Calculated properties

| Compound | Symmetry | Case | Method | Remark | Result |
|---|---|---|---|---|---|
| Fe8Si | I4/mmm | (101) slab, thickness t = 6.2 Å | PBEsol | - | mean distance to the closest neighbouring atom 2.388 Å; film thickness (nucleus to nucleus) 5.517 Å; shortest nearest-neighbor distance 2.367 Å |
| Ra2PdO3 | Immm | (100) slab, thickness t = 7.9 Å | r2SCAN | - | mean distance to the closest neighbouring atom 2.213 Å; film thickness (nucleus to nucleus) 6.334 Å; shortest nearest-neighbor distance 2.069 Å |
| Ti2RhSi2 | P4/mbm | (100) slab, thickness t = 12.2 Å | r2SCAN | - | mean distance to the closest neighbouring atom 2.460 Å; film thickness (nucleus to nucleus) 11.15 Å; shortest nearest-neighbor distance 2.331 Å |
| Hf3RuZn2 | - | film, in (110) orientation,, about 9 Å thick, with manganese in place of the outermost ruthenium | PBEsol | - | mean distance to the closest neighbouring atom 2.707 Å; distance between the outermost atomic planes 6.932 Å; nearest-neighbour distance from a substitution site to the rest of the slab 2.530 Å |
| KNaZnO2 | C2/c | (001) slab, thickness t = 4.4 Å | HSE06 | - | mean distance to the closest neighbouring atom 2.043 Å; film thickness (nucleus to nucleus) 2.994 Å; shortest nearest-neighbor distance 1.789 Å |
| FrAuSe | Cmcm | (100) surface, 10.9 Å film | HSE06 | - | mean distance to the closest neighbouring atom 2.850 Å; film thickness (nucleus to nucleus) 7.419 Å; shortest nearest-neighbor distance 2.433 Å |
| ScTiNi | Pnma | (001) slab, thickness t = 7.3 Å | r2SCAN | - | mean distance to the closest neighbouring atom 2.390 Å; film thickness (nucleus to nucleus) 6.277 Å; shortest nearest-neighbor distance 2.270 Å |
| IrRh3 | Pmmm | (110) slab, thickness t = 4.4 Å | r2SCAN | - | mean distance to the closest neighbouring atom 2.603 Å; film thickness (nucleus to nucleus) 2.177 Å; shortest nearest-neighbor distance 2.553 Å |
| Ti2NbSb | - | film, in (110) orientation,, ~10 Å thick, indexed on the ordered crystal's axes, outermost Sb replaced by As | PBEsol | - | mean distance to the closest neighbouring atom 2.727 Å; distance between the outermost atomic planes 7.521 Å; nearest-neighbour distance from a substitution site to the rest of the slab 2.882 Å |
| La3ZnN | R-3c | (11-20) slab, thickness t = 7.0 Å | r2SCAN | - | mean distance to the closest neighbouring atom 2.529 Å; film thickness (nucleus to nucleus) 5.800 Å; shortest nearest-neighbor distance 2.209 Å |
| ScAuIn | P63/mmc | (10-10) slab, thickness t = 12.4 Å | r2SCAN | - | mean distance to the closest neighbouring atom 2.783 Å; film thickness (nucleus to nucleus) 10.77 Å; shortest nearest-neighbor distance 2.616 Å |
| Mo2IrCo | P4/mmm | (110) slab, thickness t = 3.8 Å | r2SCAN | - | mean distance to the closest neighbouring atom 2.421 Å; film thickness (nucleus to nucleus) 1.726 Å; shortest nearest-neighbor distance 2.370 Å |
| Y3Pd2 | P4/mbm | (100) slab, thickness t = 3.8 Å | r2SCAN | - | mean distance to the closest neighbouring atom 2.758 Å; film thickness (nucleus to nucleus) 2.704 Å; shortest nearest-neighbor distance 2.712 Å |
| half-Heusler ScNiBi | F-43m | (110) surface, 10.9 Å film | r2SCAN | - | mean distance to the closest neighbouring atom 2.598 Å; film thickness (nucleus to nucleus) 9.219 Å; shortest nearest-neighbor distance 2.425 Å |
| Cd4SSe3 | C2/m | (010) surface, 7.9 Å film | r2SCAN | - | mean distance to the closest neighbouring atom 2.622 Å; film thickness (nucleus to nucleus) 6.330 Å; shortest nearest-neighbor distance 2.546 Å |
| VCoAs | - | (110) film, about 8 Å thick (on the ordered crystal's own axes), with Ir for the outermost Co | PBEsol | - | mean distance to the closest neighbouring atom 2.355 Å; distance between the outermost atomic planes 6.392 Å; nearest-neighbour distance from a substitution site to the rest of the slab 2.365 Å |
| EuCrO3 | - | (001) film, about 8 Å thick, with S for the outermost O | PBEsol | - | mean distance to the closest neighbouring atom 2.034 Å; distance between the outermost atomic planes 8.596 Å; nearest-neighbour distance from a substitution site to the rest of the slab 2.201 Å |
| HoRu2Ge2 | I4/mmm | (100) surface, 4.2 Å film | PBEsol | - | mean distance to the closest neighbouring atom 2.541 Å; film thickness (nucleus to nucleus) 2.915 Å; shortest nearest-neighbor distance 2.486 Å |
| HgTl2SnI4 | C2/m | (010) slab, thickness t = 4.6 Å | HSE06 | - | mean distance to the closest neighbouring atom 3.160 Å; film thickness (nucleus to nucleus) 5.895 Å; shortest nearest-neighbor distance 2.891 Å |
| La6In2Sb | - | (10-10) film, about 8 Å thick (on the ordered crystal's own axes), with Ga for the outermost In | PBEsol | - | mean distance to the closest neighbouring atom 3.098 Å; distance between the outermost atomic planes 5.452 Å; nearest-neighbour distance from a substitution site to the rest of the slab 2.977 Å |
| NbFeNiGa | I-4m2 | (100) slab, thickness t = 5.8 Å | r2SCAN | - | mean distance to the closest neighbouring atom 2.465 Å; film thickness (nucleus to nucleus) 4.112 Å; shortest nearest-neighbor distance 2.412 Å |
| Au6Ag2Ge | Cmmm | (010) slab, thickness t = 14.1 Å | r2SCAN | - | mean distance to the closest neighbouring atom 2.751 Å; film thickness (nucleus to nucleus) 12.05 Å; shortest nearest-neighbor distance 2.690 Å |
| ScZr3Cu4 | P4/mmm | (110) slab, thickness t = 9.1 Å | r2SCAN | - | mean distance to the closest neighbouring atom 2.653 Å; film thickness (nucleus to nucleus) 7.344 Å; shortest nearest-neighbor distance 2.630 Å |
| Ta2Co3Sn | - | film, in (10-10) orientation,, ~13 Å thick, indexed on the ordered crystal's axes, outermost Co replaced by Fe | PBEsol | doubtful | mean distance to the closest neighbouring atom 2.457 Å; distance between the outermost atomic planes 12.05 Å; nearest-neighbour distance from a substitution site to the rest of the slab 2.531 Å |
| NaLi2LaP2 | P-3m1 | (11-20) surface, 10.7 Å film | HSE06 | - | mean distance to the closest neighbouring atom 2.620 Å; film thickness (nucleus to nucleus) 8.983 Å; shortest nearest-neighbor distance 2.449 Å |
| SiTe | C2 | sheet, 1 layer | HSE06+D3 | - | mean distance to the closest neighbouring atom 2.450 Å; distance between the outermost atomic planes 3.946 Å; cell length a 4.083 Å; unit cell dimension b 8.651 Å |
| RhPCl2 | P3m1 | two-dimensional (2D) nanosheet, N = 2 layers | HSE06+D3 | - | mean distance to the closest neighbouring atom 2.199 Å; distance between the outermost atomic planes 12.35 Å; average interlayer spacing 7.765 Å |
| Ta2Se3 | P21/m | (010) slab, thickness t = 8.4 Å | r2SCAN | - | mean distance to the closest neighbouring atom 2.519 Å; film thickness (nucleus to nucleus) 7.928 Å; shortest nearest-neighbor distance 2.436 Å |
| IrCu | C2/m | (100) slab, thickness t = 17.1 Å | r2SCAN | - | mean distance to the closest neighbouring atom 2.559 Å; film thickness (nucleus to nucleus) 15.18 Å; shortest nearest-neighbor distance 2.531 Å |
| La3Ni4Si2 | C2/m | (110) slab, thickness t = 14.9 Å | r2SCAN | - | mean distance to the closest neighbouring atom 2.462 Å; film thickness (nucleus to nucleus) 13.93 Å; shortest nearest-neighbor distance 2.222 Å |
| WPd3Cu2 | P4/mmm | (110) surface, 5.9 Å film | r2SCAN | - | mean distance to the closest neighbouring atom 2.608 Å; film thickness (nucleus to nucleus) 4.005 Å; shortest nearest-neighbor distance 2.554 Å |
| Ni6BSn2 | Fm-3m | (111) surface, 8.7 Å film | r2SCAN | - | mean distance to the closest neighbouring atom 2.086 Å; film thickness (nucleus to nucleus) 7.022 Å; shortest nearest-neighbor distance 1.902 Å |